B2 AlPd (#221) was studied in PBEsol, where its bulk modulus B equals 171 GPa. Within PET-MAD-S 1.6 (machine-learned potential), a sheet of GeGaSbTe4 is found to have a formation energy per atom of -0.13 eV atom⁻¹. Within PBEsol, fluorite-type CoSi<sub>2</sub> (#225) (+1.5% biaxial strain parallel to (001)) is found to have a DOS near E<sub>F</sub> (about ±0.2 eV) of 0.350 states/eV per atom, an average Fermi velocity of 7.301 10⁵ m/s, a strain energy of 3.939 meV/atom and a mean in-plane normal stress in the tension-positive convention of 3.415 GPa. Within PBE, MnFe<sub>4</sub>Co<sub>2</sub>Ni<sub>3</sub> (#99) is found to have a DOS near E<sub>F</sub> (about ±0.2 eV) of 1.048 states/eV per atom, a spin polarisation in the vicinity of the Fermi level of -13.28 % and a maximum site-projected spin moment of 2.629 μB.